DFT results

| Crystal | Symmetry | System | Method | Remark | Result |
|---|---|---|---|---|---|
| Ag4 Co3 Ir1 Te8 | R3̄m | - | hybrid DFT (HSE06) | doubtful | calculated E_g 0.20 eV |
| Ca2Pt3Cu | R-3m | - | SevenNet-0 (machine-learned potential) | - | elastic constant C44 23.66 GPa; Poisson's ratio (Voigt–Reuss–Hill average) 0.373; longitudinal sound velocity v_l (polycrystalline) 3.918 km/s; polycrystalline transverse sound velocity 1.766 km/s; Debye temperature from elastic wave velocities 223.7 K |
| Ga1 Mg6 Zn1 | Amm2 | - | HISS | - | density of states N(E) averaged over approximately E_F ± 0.4 eV 0.321 states/eV per atom |
| Ba1 Ga4 Ir2 Pd1 | R3̄m | neutral Ga vacancy (10-fold site), 32-atom supercell, elemental reference states | DFT (LDA) | doubtful: it includes the strain energy of another functional's geometry | defect formation enthalpy ΔH_f 2.02 eV |
| Sr2Sc2Bi2S | I4/mmm | (100) surface, 12.2 Å film | hybrid DFT (HSE06) | doubtful: it includes the strain energy of another functional's geometry | specific surface energy 0.57 J m⁻² |
| Pt7 Sc1 | Fm3̄m | Au-on-Pt substitution (next to 10 Pt and 2 Sc), 1/28 substitution | hybrid DFT (HSE06) | - | density of states N(E) averaged over approximately E_F ± 0.4 eV 0.708 states/eV per atom |
| Ca3 Pt4 Si2(010) surface | C2/m | film 6.4 angstroms in thickness | optB88-vdW | doubtful: it includes the strain energy of another functional's geometry | specific surface energy 1.25 J m⁻² |
| VAl5 | - | (10-10) film, about 13 Å thick ({11-20} on the underlying hexagonal axes), with In for the outermost Al | hybrid DFT (HSE06) | - | density of states N(E) averaged over approximately E_F ± 0.2 eV 0.331 states/eV per atom; spin polarization near the Fermi level -23.98 %; maximum spin magnetic moment on a single atom 2.705 Bohr magnetons |
| TaSn3S6Se2 | Pm | - | HSE06+D3(BJ) | doubtful: it includes the strain energy of another functional's geometry | formation energy -0.67 eV per atom |
| Pd2 Pu1 Si2(100) surface | I4/mmm | film 4.0 angstroms in thickness | TASK | not the ground state | density of states N(E) averaged over approximately E_F ± 0.2 eV 1.079 states/eV per atom; spin polarization near the Fermi level 34.52 %; maximum spin magnetic moment on a single atom 5.507 Bohr magnetons |
| As1 Se1 Y1 | Pnma | - | DFT (PBEsol) | - | formation energy -1.51 eV per atom |
| Br2 Hf1 S2 | - | Te-on-S substitution (site 2 of 2) in a sheet, 1/12 substitution | TASK | - | electron affinity 3.82 eV |
| YZr3Cu2 | P4mm | - | DFT (PBEsol) | - | density of states N(E) averaged over approximately E_F ± 0.4 eV 0.853 states/eV per atom; G_H 42.35 GPa; modulus of elasticity (Hill average) 111.0 GPa; elastic constant C11 151.7 GPa; elastic constant C12 60.43 GPa; elastic constant C13 79.69 GPa |
| Co3 Fe1 Hf2 Ni3 | P1 | - | OFR2 | - | density of states N(E) averaged over approximately E_F ± 0.4 eV 1.046 states/eV per atom; spin polarization near the Fermi level -42.00 %; maximum spin magnetic moment on a single atom 2.280 Bohr magnetons |
| V4W3Cr | P4/mmm | neutral V vacancy (14-fold site), 32-atom cell | DFT (LDA) | - | density of states N(E) averaged over approximately E_F ± 0.4 eV 0.980 states/eV per atom |
| Au2 Pt7(0001) surface | P3̄1m | film 20.6 angstroms in thickness | DFT (PBEsol) | - | specific surface energy 1.75 J m⁻² |